trigonal Zn₄Be₂S₅Se [P3m1] by evGW0@r2SCAN → calculated bandgap energy 3.59 eV